formula, symmetry, case, functional, remark, result, experimental value
Na2Li2TeSe, R3m, "(11-20) surface, 9.4 Å film", PBEsol, -, mean NN distance 2.704 angstrom; film thickness (nucleus to nucleus) 7.862 angstrom; shortest interatomic distance 2.512 angstrom, -
tetragonal MoWO6, "P4mm, No. 99", -, PBEsol, -, V/N 14.0 Å³/atom, -
trigonal Sn3SSe2(10-10), "P-3m1, No. 164", 7.2 Å thick layer, PBEsol, -, γ_surf 0.32 J/m², -
η-AuSn4(001), "Ccce, No. 68", 13.1 Å thick layer, PET-MAD-S 1.6 (machine-learned potential), -, γ_surf 0.44 J/m², -
SnSi3CGe3, Cm, "(010) surface, 11.4 Å film", HSE06, -, theoretical bandgap energy 0.00 eV, -
InBiSb2Te6, -, 2D sheet, PBE, doubtful: it includes the strain energy of another functional's geometry, alloy formation energy referenced to the corresponding BiSbTe3 and InSbTe3 sheets 4.439 meV atom⁻¹, -
hexagonal MgMn6SnGe5, "P-6m2, No. 187", -, PET-OMat-S (machine-learned potential), -, polycrystalline shear modulus in the Voigt-Reuss-Hill approximation 68.07 GPa; Young's modulus (Voigt–Reuss–Hill average) 167.9 GPa; maximum phonon frequency at Γ (simulation cell) 324.5 cm-1; formation energy referenced to the P6/mmm phases of MgMn6Sn6 and MgMn6Ge6 21.61 meV atom⁻¹; Voigt-Reuss-Hill Poisson ratio ν_VRH 0.234; polycrystalline longitudinal sound velocity 5.210 km/s, -
Ta2V3Mn, R-3m, "neutral Mn-on-Ta antisite, 24-atom cell, from the pure elements", PET-OMat-S (machine-learned potential), -, defect formation energy 1.33 eV, -
SnSi5, P3m1, "(11-20) surface, 4.0 Å film, hydrogen-capped", PBEsol, -, ionisation energy 5.05 eV, -
monoclinic CdZn4Te5, "Cm, No. 8", -, PBEsol, -, V/N 29.1 Å³/atom, -
orthorhombic Mg3Cd2BeZn2S8, "Cmm2, No. 35", -, r2SCAN, -, ρ 3.386 g/cm^3; mean NN distance 2.338 angstrom; a 7.832 angstrom; lattice constant b 7.842 angstrom; c-axis lattice parameter 11.08 angstrom; average distance d_avg from Zn to the 4 nearest atoms 2.356 angstrom, -
rhombohedral Hf3TiC4, "R-3m, No. 166", -, LDA, -, V/N 11.4 Å³/atom, -
α-SnO, "P4/nmm, No. 129", "2D sheet, 2 layers thick", LDA, -, cleavage energy 0.57 J/m², -
orthorhombic ZnInAlO4, "Imma, No. 74", -, r2SCAN, -, formation energy from the elements -2.29 eV/atom, -
Hf2ZrTiO8, Pm, "Cl substituting for O (site 1 of 8), 1 in 16", LDA, doubtful: it includes the strain energy of another functional's geometry, substitution energy E_sub 4.02 eV, -
alpha-CsCl, Pm-3m, "(110) surface, 5.6 Å film", PBE+D4, -, ionisation energy 5.42 eV, CsCl (Pm-3m): ionisation energy = 7.71 eV (photoelectric threshold)
CrGeTe2, -, "(10-10) film, about 11 Å thick (on the ordered crystal's own axes)", PBE, -, electron work function 4.35 eV, -
monoclinic Pt6CoIrSi8, "Cm, No. 8", -, PET-OMat-S (machine-learned potential), -, B_0 184 GPa, -
PtCoO2, R-3m, "(11-20) surface, 5.6 Å film", PBE, -, density of states within about 0.2 eV of the Fermi energy 0.582 states/eV per atom, -
TiNbAlC, P-3m1, -, PET-MAD-S 1.6 (machine-learned potential), -, V/N 14.2 Å³/atom, -
monoclinic Sc2FeCoRh2, "C2/m, No. 12", -, LDA, doubtful: it includes the strain energy of another functional's geometry, formation energy referenced to the Imma phases of ScFeRh and ScCoRh -3.709 meV atom⁻¹, -
trigonal Ag2In3(10-10), "P-3m1, No. 164", 8.3 Å thick layer, PW91, -, density of states within about 0.2 eV of the Fermi energy 0.387 states/eV per atom, -
PdNiSi2, -, "film with its surfaces parallel to the (010) planes, roughly 11 angstroms thick, using the ordered phase's crystallographic axes, outermost silicon atoms replaced by germanium", PBE, -, electron work function 4.54 eV, -
rhombohedral PbSnSe2Te, "R3m, No. 160", "2D sheet, layer count 1", optB86b-vdW, doubtful, electron work function 5.99 eV, -